Formula & Space group & Case & Method & Result \\
\hline
AuIn(110) surface & P4/mmm & film thickness 5.3 Å & GGA-PBE & ⟨dNN⟩ 2.977 Å; slab thickness between the outermost nuclei 2.685 Å; minimum nearest-neighbour distance 2.977 Å \\
Ta3Se5S & - & sheet & GGA-PBE & ⟨dNN⟩ 2.552 Å; thickness d from the bottommost to the topmost atom 3.419 Å; lattice constant a 5.970 Å; average bond length from S to its 3 closest atoms 2.471 Å; average bond length from Se to its 3 closest atoms 2.616 Å \\
AlYO3(11-20) surface & P3m1 & film thickness 9.9 Å & LDA & ⟨dNN⟩ 1.849 Å; slab thickness between the outermost nuclei 9.335 Å; minimum nearest-neighbour distance 1.703 Å \\
CdZnTe2(110) surface & I-42d & film thickness 4.5 Å & GGA-PBEsol & ⟨dNN⟩ 2.616 Å; slab thickness between the outermost nuclei 2.960 Å; minimum nearest-neighbour distance 2.562 Å \\
FeCoNi(100) surface & I4mm & film thickness 3.7 Å & GGA-PBEsol & ⟨dNN⟩ 2.321 Å; slab thickness between the outermost nuclei 2.355 Å; minimum nearest-neighbour distance 2.199 Å \\
AgP2BiSe6 & R-3 & 2D form, N = 3 layers & r2SCAN+D3(BJ) & ⟨dNN⟩ 2.326 Å; thickness d from the bottommost to the topmost atom 16.93 Å; mean spacing of neighbouring layers 6.673 Å \\
Al2AsBi(11-20) surface & R3m & film thickness 6.4 Å & GGA-PBEsol & ⟨dNN⟩ 2.532 Å; slab thickness between the outermost nuclei 5.096 Å; minimum nearest-neighbour distance 2.442 Å \\
HfTa2C3(10-10) surface & P-3m1 & film thickness 5.5 Å & GGA-PBEsol & ⟨dNN⟩ 2.038 Å; slab thickness between the outermost nuclei 4.326 Å; minimum nearest-neighbour distance 1.983 Å \\
Co2NiSi6(10-10) surface & P-3m1 & film thickness 6.6 Å & GGA-PBE & ⟨dNN⟩ 2.292 Å; slab thickness between the outermost nuclei 5.380 Å; minimum nearest-neighbour distance 2.272 Å \\
TiSi2-type titanium digermanide(001) surface & - & film thickness 6.6 Å & GGA-PBEsol & ⟨dNN⟩ 2.641 Å; slab thickness between the outermost nuclei 4.573 Å; minimum nearest-neighbour distance 2.578 Å \\
InAlNSb(11-20) surface & P3m1 & film thickness 3.9 Å & GGA-PBEsol & ⟨dNN⟩ 2.065 Å; slab thickness between the outermost nuclei 3.289 Å; minimum nearest-neighbour distance 1.787 Å \\
MgZn2S3(010) surface & Cm & film thickness 17.2 Å & LDA & ⟨dNN⟩ 2.291 Å; slab thickness between the outermost nuclei 15.57 Å; minimum nearest-neighbour distance 2.218 Å \\